Computed values

We ran HSEsol on defect chalcopyrite HgAl2Te4 and found that its computed E_gap is 1.92 eV.
When La2Be3B6O15 [Cc, #9] is calculated with HSE06 with spin-orbit coupling, the computed E_gap is 7.34 eV.